Computed values

According to r²SCAN+D4, C3S2Cl4 (P-1) has a mass per unit volume of 2.05 g cm⁻³ and a decomposition energy ΔEd (compound minus competing phases) of 141 meV per atom.
At the r2SCAN level, MnPd3S4 (P-43n) shows a mass per unit volume of 5.93 g cm⁻³, a decomposition energy ΔEd (compound minus competing phases) of 28 meV per atom, a cohesive energy of 4.02 eV/atom and a DOS at EF of 0.07 per eV per atom.